Computed values

According to DFT-r2SCAN, In4GaAsBi4 (#160) has a volume of 35.2 Å³/atom.
At the DFT-HSE06 level, BaMgSbF (#129) shows a calculated band gap of 1.76 eV.